crystal	symmetry	case	theory	density of states within about 0.2 eV of the Fermi level [states/eV per atom]
ZrTi2C3 (zirconium titanium carbide)	Immm	+1.2% shear, axes [100] and [001]	DFT-LDA	0.155
intermetallic Ag8Pb	I4/mmm	keeping the Ag8Ga lattice	OFR2	0.231